Simulation summary

According to PBEsol, cubic potassium chlorostannate (No. 225) (P = 1 GPa) has an a-axis lattice constant of 9.757 angstrom, a density ρ of 2.929 g/cm^3, an average nearest-neighbor distance of 2.658 angstrom and an average Sn-site bond length (6 nearest neighbors) of 2.431 angstrom. In experiments on K2SnCl6 (cubic, Fm-3m) at ambient pressure, a = 10 Å and the density is 2.71 g/cm³.
At the MACE-MPA-0+D3(BJ) (machine-learned potential) level, CdZnGa4O8 (F-43m) (+2.4% uniaxial strain along [110]) shows a ΔE vs. the undeformed cell of 3.232 meV per atom and a uniaxial stress (tension positive) of 3.857 GPa.
According to PET-OMat-S+D3(BJ) (machine-learned potential), 15R-zinc monosulfide (shear strain of +2.25% between the [11-20] and [1-100] directions) has a ΔE vs. the undeformed cell of 0.966 meV per atom and a shear component of the stress tensor of 0.726 GPa.
According to PET-OMAD-S (machine-learned potential), T′-lanthanum copper oxide (uniaxially strained by +1% along [100]) has a ΔE vs. the undeformed cell of 0.983 meV per atom and a uniaxial stress (tension positive) of 2.183 GPa.